Computed values

## short-circuited Cr(111)/HfO₂(111)/Cr(111) capacitor with the film in the ferroelectric Pca2_1 phase, 6 cation planes thick, bcc Cr strained to fit the film, abrupt single-domain model, polarization counted from cubic fluorite
r²SCAN+rVV10 results
remark: not checked against measurements; the electrode is strained by up to 5.6%; sensitive to spin
electric displacement D at the film center: 39.2 μC cm⁻²

## a shorted capacitor of tetragonal (P4mm) PbZr0.5Ti0.5O3 (001) between LaO-ended LaNiO3(001) electrodes, 17 cation planes thick, ending in (Zr,Ti)O2, ordered alloy, cubic perovskite LaNiO3 strained to fit the film, abrupt single-domain model
r²SCAN+rVV10 results
remark: not checked against measurements; the electrode is strained by up to 5.1%; sensitive to spin; carriers spilled into the film in r2SCAN+rVV10, so barriers and fields reflect a pinned band edge, not the interface
electric displacement D at the film center: 65.8 μC cm⁻²